First-principles data

| crystal | symmetry | system | theory | remark | heat of formation [eV/atom] |
|---|---|---|---|---|---|
| InAlBP$_3$ | #156 | - | r2SCAN | - | -0.18 |
| Y$_2$FeAl$_5$Ga | #107 | - | PBEsol | - | -0.46 |
| MnFeCo$_4$Pd$_2$Ni$_8$ | #69 | - | r2SCAN-L | doubtful: it includes the strain energy of another functional's geometry | 0.01 |
| Ba$_2$Sr$_2$P$_2$O | #139 | - | PBEsol | - | -1.61 |
| TlCdCrCl6 | P312 | - | optB88-vdW | doubtful: it includes the strain energy of another functional's geometry | -1.33 |
| ScHfRhCo | #216 | - | optB86b-vdW | doubtful: it includes the strain energy of another functional's geometry | -0.66 |
| Y3MoC3 | Cmcm | - | PBEsol | - | -0.37 |
| HfSn$_2$S$_2$Te$_2$Se$_2$ | #8 | - | rev-vdW-DF2 | - | -0.62 |
| Mn$_2$Ni$_{10}$Al$_3$Ga | #38 | - | r2SCAN | doubtful: it includes the strain energy of another functional's geometry | -0.37 |
| AgInTeSe | #24 | - | HSE06 | - | -0.48 |
| MoNiB2 | Pnma | - | MACE-MPA-0 (machine-learned potential) | - | -0.37 |
| ZnCdSn$_2$O$_6$ | #146 | - | PBEsol | - | -1.55 |
| Hf2TiS5Se | Cm | sheet, 1 layer | PET-OMat-S+D3(BJ) (machine-learned potential) | - | -1.44 |
| IrAsSe | P213 | - | r2SCAN | - | -0.62 |
| Co$_2$CuAgAl$_4$ | #21 | - | HSE06 | - | -0.18 |
| ordered Al$_{0.5}$Ga$_{1.5}$Te$_5$ | #8 | - | r2SCAN+rVV10 | - | -0.30 |